Cu2SrAs2 (space group P4/nmm, tetragonal) | DFT (r2SCAN) | 400–700 nm absorption cross section per volume of a sphere in water in the small-particle limit 16 μm²/μm³ | 700–1350 nm absorption cross section per volume of a sphere in water in the small-particle limit 10 μm²/μm³
RhMn (space group Cmmm, orthorhombic) | DFT (r2SCAN) | CIE 1976 lightness 83 | CIELAB a* 0.00 | CIE 1976 b* coordinate 1 | chroma C* 1